Formula & Space group & Case & Functional & Remark & Result \\
\hline
rhombohedral antimony telluride & - & Pt incorporated on the Sb sublattice (PtSb) & DD-RSH-CAM & a further charge may be stable; this method missed its lab check & most positive stable charge state 0.00 e; lowest charge state that is stable -1 e \\
polar orthorhombic (Pca21) HfO$_{2}$ with Ce on 12.5% of the cation sites & - & +2% biaxially strained (001) film, disorder represented by a single Hf$_{28}$Ce$_{4}$O$_{64}$ SQS, concerted polarization flip, polar and spacer layers exchanging roles & PBEsol & the same calculation in r2SCAN+rVV10 missed its lab check; real films switch at far lower fields & intrinsic E$_{c}$ from the steepest slope of the path (forward) 21.4 MV/cm; backward intrinsic coercive field (maximum-slope estimate from the switching path) 21.8 MV/cm \\
hydroxylated α-Al$_{2}$O$_{3}$(0001), with 15.3 bridging OH per nm² & - & reaction O-H* + AsCl3 → O-AsCl2* + HCl (first ligand exchange), 1.37 nm² supercell & rev-vdW-DF2//r2SCAN+rVV10 & r2SCAN+rVV10 missed its lab check on barriers & reaction barrier with respect to the adsorbed initial state 0.37 eV; barrier height measured from the separated reactants -0.42 eV; reverse activation energy relative to the adsorbed products 0.41 eV; effective activation barrier E$_{eff}$ (maximum height of any state above any preceding state, desorption included) 0.53 eV \\
gas-phase dissociative ionization e⁻ + YEt2(OH) → YEt(OH) + C2H5⁺ + 2 e⁻ & - & - & PBE0-D3(BJ)//ωB97X-D3(BJ) & not checked against measurements & 0 K thermochemical threshold energy 10.72 eV \\
intermediate in the aqueous oxidation of the Si-C bond of Si(OH)2F-CH2SiH3 (a cluster model of SiC or SiCO) by peracetic acid & - & 3 further explicit waters, etchant at 1 mol/L, multistep oxidation; at this point: adduct & B3LYP-D4/C-PCM & - & Si–C(leaving group) distance 1.875 Å \\
the reaction Ni(dmap)2* → Ni(dmap)* + dmap* on Al-terminated NiAl(100) & - & dmap: 1-dimethylamino-2-propoxide & harmonic transition-state theory on RPBE//rev-vdW-DF2 & - & 300 °C reverse rate constant per site at unit coverages, log10(k/s⁻¹) 3.2; log10 of the reactive sticking probability at 300 °C 0.0 \\
oxidative addition reaction [Cu(acac)] + Si$_{2}$H$_{6}$ → [Cu(SiH$_{3}$)$_{2}$(acac)] in the gas phase & - & acac: acetylacetonate & PW6B95-D3(BJ)//ωB97X-D3(BJ) & the same calculation in ωB97M-V missed its lab check on activation energies & Δ‡H at 298 K (singlet PES, referenced to separated reactants) -81.3 kJ/mol \\
bare (10$\bar{1}$0)-oriented AlN surface & - & ordered monolayer of the phosphonic acid C12H27O3P (R-PO(OH)2 → RPO3H* + H*, R = dodecyl, H* on a surface anion) & BEEF-vdW on rev-vdW-DF2 geometries & this kind of calculation missed its lab check; at one density or more, protons moved, so the layer isn't quite the equation's product; at one density or more, the molecules pull a cation off the surface, and may etch it & grafting density giving the lowest per-molecule energy (of 2.59, 3.24 and 4.32) 3.24 molecules/nm² \\
Ga3≡As• dangling bond near the HfO$_{2}$/GaAs(110) interface & - & 1.2 Å into the GaAs from interface 2, the lower (110) face of GaAs against HfO2, total charge 0, reaction: As• + H2O → As-OH + H & r2SCAN & one path at one site in one model; the released atom ends up bonded, not free; an end point may not be fully relaxed; more than one step, with one saddle converged; not checked against measurements & transition-state energy, E$_{TS}$, with the bare neutral dangling bond and H$_{2}$O in the gas phase as the energy zero 1.37 eV \\
InN(10$\bar{1}$0) clean surface & - & reaction AlCl3(g) → AlCl2* + Cl* (dissociative adsorption; AlCl2 goes to the N atom and Cl to the In atom) at two top atoms that face each other across a trough (bare In and bare N), 1.61 nm² surface cell & r2SCAN+rVV10 & - & Al-N bond length of the newly formed bond in the product 1.91 Å; Cl-In bond length of the newly formed bond in the product 2.66 Å \\
diamond cubic Si & Fd-3m & Zn on Si's site next to interstitial Ni, charge -1, spin 1/2, about Cs symmetry, nucleus: Si with 4 Si at 2.36 Å, 5.88 Å from the atom with the most spin, mean of 2 alike & DD-PBE0 on HSE06 geometries & the isotropic part lacks core polarization & A$_{iso}$(²⁹Si) -17.0 MHz; ²⁹Si anisotropic HFCC A$_{aniso}$ (A∥ = A$_{iso}$ + 2A_aniso) -2.56 MHz \\
tetragonal tantalum & No. 136 & S bound to a monovacancy, most stable of the inequivalent Ta sites, vacancies equilibrated, in 1 bar of S$_{2}$, assuming no compound precipitates & RPBE on rescaled r2SCAN geometries & not checked against measurements; beyond the dilute limit, so only a formal value & log₁₀ solubility of S (S/host atomic ratio) at 100 °C 4.5; log₁₀ solubility of S (S/host atomic ratio) at 400 °C 0.1; log₁₀ solubility of S (S/host atomic ratio) at 800 °C -1.9 \\
Mo(CH$_{2}$CHCHCH$_{2}$)$_{3}$(ads) on CH$_{2}$CHCHCH$_{2}$-precovered Mo(110) with a CH$_{2}$CHCHCH$_{2}$ areal density of 1.7 × 10^14 cm⁻² & - & surface cell area 1.75 nm² & RPBE//rev-vdW-DF2 & the same calculation in rev-vdW-DF2 missed its lab check on clean surfaces; an adsorbed state may be short-lived & shift in adsorption energy vs. the clean surface (positive if weaker) 3.36 eV \\
amorphous In-Ga oxide (In:Ga = 1:5) & - & O atom (bonded to 1 In and 2 Ga; 2.97 Å from the defect) at an O vacancy (charge 0; the missing O was bonded to 1 In and 2 Ga; nearest metals Ga at 1.5 Å, Ga at 1.7 Å, In at 2.2 Å, Ga at 3.5 Å and Ga at 3.6 Å) & r2SCAN & such values missed their lab check; a learned potential made the glass & ¹⁷O QCC (C_Q) 4.97 MHz; EFG tensor asymmetry 0.59 \\
gaseous tBu-amd & - & name: the neutral radical of the N,N'-di-tert-butylacetamidinato ligand & G0W0@ωB97X-D3(BJ)//ωB97X-D3(BJ) & not checked against measurements & E$_{B}$ of occupied level 7 (numbered from the HOMO, degenerate levels grouped) 12.0 eV; E$_{B}$ of occupied level 8 (numbered from the HOMO, degenerate levels grouped) 12.3 eV; E$_{B}$ of occupied level 9 (numbered from the HOMO, degenerate levels grouped) 12.8 eV; E$_{B}$ of occupied level 10 (numbered from the HOMO, degenerate levels grouped) 12.9 eV; E$_{B}$ of occupied level 11 (numbered from the HOMO, degenerate levels grouped) 13.2 eV; E$_{B}$ of occupied level 12 (numbered from the HOMO, degenerate levels grouped) 13.3 eV \\
amorphous phase of GeS$_{2}$ & - & reaction S-S + NH3 → S-NH2 + H-S of one molecule with one S-S bond, at the bond with the lowest TS energy found & r2SCAN+rVV10 & barely checked against measurements; a learned potential made the glass; probably about 0.2 eV too low, to judge by coupled cluster on molecules; includes the molecule's move from another atom, where it may react more easily & activation energy relative to the molecule's lowest-energy state next to the bond 2.01 eV \\